| Compound | System | Theory | Remark | Highest-frequency Γ mode without LO–TO splitting [1/cm] |
|---|---|---|---|---|
| WS2 | sheet | PBE | without LO-TO splitting | 428 |